Calculated properties

Within r²SCAN, Ce2ZrS5 in Pnma is found to have a n(Ce 5d) per atom summed over filled states of 1.8, a n(Ce 4f) per atom summed over filled states of 1.2, a centre of gravity of the occupied Ce 4f states with respect to the top of the valence band of -0.41 eV, a n(Zr 4d) per atom summed over filled states of 2.5, a n(S 3p) per atom summed over filled states of 4.6 and a centre of gravity of the occupied S 3p states with respect to the top of the valence band of -3.38 eV.
tetragonal LaPd$_6$Te$_2$ (lanthanum palladium telluride) in I4mm was studied in r²SCAN, where its n(La 5d) per atom summed over filled states equals 2.2, its lanthanum 5d band centre (filled states only, Fermi level at zero) equals -3.04 eV, its n(La 4f) per atom summed over filled states equals 0.2, its lanthanum 4f band centre (filled states only, Fermi level at zero) equals -2.68 eV, its n(Pd 4d) per atom summed over filled states equals 9.3 and its palladium 4d band centre (filled states only, Fermi level at zero) equals -2.92 eV.
Within r2SCAN+rVV10, K4La3YTe8 in R-3m is found to have a n(Te 5s) per atom summed over filled states of 1.7, a centre of gravity of the occupied Te 5s states with respect to the top of the valence band of -9.72 eV, a n(Te 5p) per atom summed over filled states of 4.8 and a centre of gravity of the occupied Te 5p states with respect to the top of the valence band of -1.32 eV.
monoclinic Ba$_3$Pd$_2$Zn$_4$ intermetallic in C2/m was studied in r²SCAN, where its n(Ba 5p) per atom summed over filled states equals 6.0, its barium 5p band centre (filled states only, Fermi level at zero) equals -13.94 eV, its n(Pd 4d) per atom summed over filled states equals 9.7, its palladium 4d band centre (filled states only, Fermi level at zero) equals -2.81 eV, its n(Zn 3d) per atom summed over filled states equals 10 and its zinc 3d band centre (filled states only, Fermi level at zero) equals -7.47 eV.
rhombohedral Cs$_2$MnZr$_3$O$_8$ (cesium manganese zirconium oxide) in R3m was studied in r2SCAN+U, where its n(Cs 5p) per atom summed over filled states equals 5.9, its centre of gravity of the occupied Cs 5p states with respect to the top of the valence band equals -8.32 eV, its n(Mn 3d) per atom summed over filled states equals 5.2, its centre of gravity of the occupied Mn 3d states with respect to the top of the valence band equals -2.34 eV, its n(Zr 4d) per atom summed over filled states equals 1.8 and its centre of gravity of the occupied Zr 4d states with respect to the top of the valence band equals -4.05 eV.
monoclinic KFeP$_2$O$_7$ in P2$_1$/c was studied in r2SCAN+U, where its n(K 3p) per atom summed over filled states equals 6.0, its centre of gravity of the occupied K 3p states with respect to the top of the valence band equals -11.09 eV, its n(Fe 3d) per atom summed over filled states equals 5.6, its centre of gravity of the occupied Fe 3d states with respect to the top of the valence band equals -5.72 eV, its n(P 3p) per atom summed over filled states equals 1.1 and its centre of gravity of the occupied P 3p states with respect to the top of the valence band equals -5.24 eV.
Within r2SCAN+rVV10, monoclinic C$_6$N$_4$S$_2$Cl$_2$ in P2$_1$/c is found to have a n(Cl 3p) per atom summed over filled states of 5.0 and a centre of gravity of the occupied Cl 3p states with respect to the top of the valence band of -3.53 eV.
Within r²SCAN, MgNiPt4Ga2 in P4/mmm is found to have a n(Ga 4p) per atom summed over filled states of 2.5 and a gallium 4p band centre (filled states only, Fermi level at zero) of -4.60 eV.
HfTiP2 in P-3m1 was studied in r²SCAN, where its n(Hf 5d) per atom summed over filled states equals 3.1, its n(Ti 3d) per atom summed over filled states equals 3.0, its titanium 3d band centre (filled states only, Fermi level at zero) equals -2.70 eV, its n(P 3p) per atom summed over filled states equals 3.8 and its phosphorus 3p band centre (filled states only, Fermi level at zero) equals -4.03 eV.
orthorhombic Rb$_2$Be$_3$Se$_4$ (rubidium beryllium selenide) in Ibam was studied in r²SCAN, where its n(Rb 4p) per atom summed over filled states equals 6.0, its centre of gravity of the occupied Rb 4p states with respect to the top of the valence band equals -10.71 eV, its n(Se 4p) per atom summed over filled states equals 4.7 and its centre of gravity of the occupied Se 4p states with respect to the top of the valence band equals -1.89 eV.
Within r²SCAN, tetragonal Zr$_3$Zn$_2$ intermetallic in P4/mmm is found to have a n(Zr 4d) per atom summed over filled states of 3.4, a zirconium 4d band centre (filled states only, Fermi level at zero) of -1.57 eV, a n(Zn 3d) per atom summed over filled states of 9.9 and a zinc 3d band centre (filled states only, Fermi level at zero) of -7.31 eV.
Within r²SCAN, trigonal Hf$_2$Ni$_4$ZnIn intermetallic in P$\bar{3}$m1 is found to have a n(Hf 5d) per atom summed over filled states of 3.1, a hafnium 5d band centre (filled states only, Fermi level at zero) of -2.52 eV, a n(Ni 3d) per atom summed over filled states of 8.9, a nickel 3d band centre (filled states only, Fermi level at zero) of -2.00 eV, a n(Zn 3d) per atom summed over filled states of 9.9 and a zinc 3d band centre (filled states only, Fermi level at zero) of -7.19 eV.
Within r²SCAN, orthorhombic Ta$_3$Mo intermetallic in Cmmm is found to have a n(Ta 5d) per atom summed over filled states of 4.0, a tantalum 5d band centre (filled states only, Fermi level at zero) of -1.89 eV, a n(Mo 4d) per atom summed over filled states of 5.3 and a molybdenum 4d band centre (filled states only, Fermi level at zero) of -1.95 eV.
Within r²SCAN, orthorhombic TlTiF$_5$ (thallium titanium fluoride) in Imma is found to have a n(F 2p) per atom summed over filled states of 5.5 and a centre of gravity of the occupied F 2p states with respect to the top of the valence band of -3.04 eV.
Within r²SCAN, Tm3Cu4Si4 in Immm is found to have a n(Tm 5d) per atom summed over filled states of 2.4, a thulium 5d band centre (filled states only, Fermi level at zero) of -2.95 eV, a n(Cu 3d) per atom summed over filled states of 9.7, a copper 3d band centre (filled states only, Fermi level at zero) of -3.59 eV, a n(Si 3p) per atom summed over filled states of 3.3 and a silicon 3p band centre (filled states only, Fermi level at zero) of -3.13 eV.
Within r²SCAN, orthorhombic Y$_{11}$Cu$_4$In$_9$ intermetallic in Cmmm is found to have a n(In 5p) per atom summed over filled states of 2.4 and an indium 5p band centre (filled states only, Fermi level at zero) of -2.21 eV.
Cs2AcNp2O7 in P21 was studied in r2SCAN+U, where its n(Cs 5p) per atom summed over filled states equals 5.9, its centre of gravity of the occupied Cs 5p states with respect to the top of the valence band equals -8.58 eV, its n(Ac 6d) per atom summed over filled states equals 1.0, its centre of gravity of the occupied Ac 6d states with respect to the top of the valence band equals -3.77 eV, its n(Ac 5f) per atom summed over filled states equals 0.4 and its centre of gravity of the occupied Ac 5f states with respect to the top of the valence band equals -3.18 eV.
tetragonal K$_2$NaIrO$_4$ (potassium sodium iridium oxide) in I$\bar{4}$ was studied in r²SCAN, where its n(K 3p) per atom summed over filled states equals 5.9, its centre of gravity of the occupied K 3p states with respect to the top of the valence band equals -12.89 eV, its n(Ir 5d) per atom summed over filled states equals 6.4, its centre of gravity of the occupied Ir 5d states with respect to the top of the valence band equals -4.33 eV, its n(O 2p) per atom summed over filled states equals 4.9 and its centre of gravity of the occupied O 2p states with respect to the top of the valence band equals -2.98 eV.
Within r²SCAN, tetragonal BaCuAuP (barium copper gold phosphide) in P4/nmm is found to have a n(P 3p) per atom summed over filled states of 4.5 and a phosphorus 3p band centre (filled states only, Fermi level at zero) of -2.89 eV.
Within r²SCAN, hexagonal Nb$_2$InB (niobium indium boride) in P6$_3$/mmc is found to have a n(Nb 4d) per atom summed over filled states of 4.1, a niobium 4d band centre (filled states only, Fermi level at zero) of -2.39 eV, a n(In 5s) per atom summed over filled states of 1.1, an indium 5s band centre (filled states only, Fermi level at zero) of -5.43 eV, a n(In 5p) per atom summed over filled states of 2.1 and an indium 5p band centre (filled states only, Fermi level at zero) of -2.74 eV.
triclinic C$_{14}$H$_{26}$Cl$_4$Hg$_2$N$_2$O$_4$P$_2$S$_2$ in P$\bar{1}$ was studied in r2SCAN+rVV10, where its n(C 2p) per atom summed over filled states equals 3.0, its centre of gravity of the occupied C 2p states with respect to the top of the valence band equals -5.37 eV, its n(P 3p) per atom summed over filled states equals 1.4, its centre of gravity of the occupied P 3p states with respect to the top of the valence band equals -6.94 eV, its n(O 2p) per atom summed over filled states equals 4.6 and its centre of gravity of the occupied O 2p states with respect to the top of the valence band equals -5.38 eV.
SrPb2I6 in C2/m was studied in r2SCAN+rVV10, where its n(Pb 6s) per atom summed over filled states equals 2.0, its centre of gravity of the occupied Pb 6s states with respect to the top of the valence band equals -6.76 eV, its n(Pb 6p) per atom summed over filled states equals 1.6, its n(I 5p) per atom summed over filled states equals 5.4 and its centre of gravity of the occupied I 5p states with respect to the top of the valence band equals -1.38 eV.
C15H19NO4S in P21 was studied in r2SCAN+rVV10, where its n(C 2p) per atom summed over filled states equals 2.7, its centre of gravity of the occupied C 2p states with respect to the top of the valence band equals -4.82 eV, its n(H 1s) per atom summed over filled states equals 0.6, its centre of gravity of the occupied H 1s states with respect to the top of the valence band equals -5.03 eV, its n(O 2p) per atom summed over filled states equals 4.6 and its centre of gravity of the occupied O 2p states with respect to the top of the valence band equals -4.04 eV.
tetragonal LaPd$_2$Si$_2$ (lanthanum palladium silicide) in P4/nmm was studied in r²SCAN, where its n(Si 3p) per atom summed over filled states equals 2.8 and its silicon 3p band centre (filled states only, Fermi level at zero) equals -3.25 eV.
SrNi2Cu in R-3m was studied in r²SCAN, where its n(Ni 3d) per atom summed over filled states equals 9.0, its nickel 3d band centre (filled states only, Fermi level at zero) equals -1.57 eV, its n(Cu 3d) per atom summed over filled states equals 9.8 and its copper 3d band centre (filled states only, Fermi level at zero) equals -3.02 eV.
Within r2SCAN+rVV10, tetragonal Ag$_2$AuGeTe$_4$ in I$\bar{4}$2m is found to have a n(Ge 4p) per atom summed over filled states of 2.4, a n(Te 5s) per atom summed over filled states of 1.8, a tellurium 5s band centre (filled states only, Fermi level at zero) of -11.45 eV, a n(Te 5p) per atom summed over filled states of 4.4 and a tellurium 5p band centre (filled states only, Fermi level at zero) of -2.89 eV.
Within r²SCAN, BaRuV2O8 in P-3 is found to have a n(Ba 5p) per atom summed over filled states of 5.9, a n(Ru 4d) per atom summed over filled states of 5.7, a centre of gravity of the occupied Ru 4d states with respect to the top of the valence band of -3.98 eV, a n(V 3d) per atom summed over filled states of 3.0, a centre of gravity of the occupied V 3d states with respect to the top of the valence band of -4.60 eV and a n(O 2p) per atom summed over filled states of 4.8.
monoclinic Sc$_6$As$_2$Te$_3$S in C2/m was studied in r²SCAN, where its n(Te 5s) per atom summed over filled states equals 1.7, its tellurium 5s band centre (filled states only, Fermi level at zero) equals -12.39 eV, its n(Te 5p) per atom summed over filled states equals 4.7, its tellurium 5p band centre (filled states only, Fermi level at zero) equals -3.99 eV, its n(S 3p) per atom summed over filled states equals 4.7 and its sulfur 3p band centre (filled states only, Fermi level at zero) equals -5.68 eV.
Within r²SCAN, orthorhombic ordered CoSb$_{0.5}$As$_{0.5}$ in Pmma is found to have a n(As 4s) per atom summed over filled states of 1.7, an arsenic 4s band centre (filled states only, Fermi level at zero) of -11.43 eV, a n(As 4p) per atom summed over filled states of 3.6 and an arsenic 4p band centre (filled states only, Fermi level at zero) of -3.91 eV.
triclinic C$_{20}$H$_6$F$_8$N$_6$O$_6$ in P$\bar{1}$ was studied in r2SCAN+rVV10, where its n(C 2p) per atom summed over filled states equals 2.2, its centre of gravity of the occupied C 2p states with respect to the top of the valence band equals -5.80 eV, its n(H 1s) per atom summed over filled states equals 0.7, its centre of gravity of the occupied H 1s states with respect to the top of the valence band equals -4.89 eV, its n(O 2p) per atom summed over filled states equals 4.1 and its centre of gravity of the occupied O 2p states with respect to the top of the valence band equals -4.71 eV.
Within r2SCAN+rVV10, tetragonal Tl$_3$Au$_2$Br$_7$ (thallium gold bromide) in I4/mmm is found to have a n(Tl 6s) per atom summed over filled states of 2.0, a thallium 6s band centre (filled states only, Fermi level at zero) of -4.62 eV, a n(Tl 6p) per atom summed over filled states of 0.7, a n(Au 5d) per atom summed over filled states of 9.5, a gold 5d band centre (filled states only, Fermi level at zero) of -4.00 eV and a n(Br 4p) per atom summed over filled states of 5.3.
Within r²SCAN, Ag6ZnAl5 in C2/m is found to have a n(Ag 4d) per atom summed over filled states of 9.8, a silver 4d band centre (filled states only, Fermi level at zero) of -5.72 eV, a n(Zn 3d) per atom summed over filled states of 10, a zinc 3d band centre (filled states only, Fermi level at zero) of -7.90 eV, a n(Al 3p) per atom summed over filled states of 2.5 and an aluminum 3p band centre (filled states only, Fermi level at zero) of -4.04 eV.